First-principles data

1. atomic oxygen occupying a subsurface interstice of the stepped Ir(211) facet, 1.4 oxygen atoms per nm², in the most stable of the sites lying up to 2.15 Å under the surface: rev-vdW-DF2 maximum host-atom displacement 0.54 Å, energy penalty for host lattice deformation 1.96 eV